First-principles data

orthorhombic LuLaSe₃ (No. 63)
functional: hybrid DFT (HSE06)
volume per atom: 26.8 Å3/atom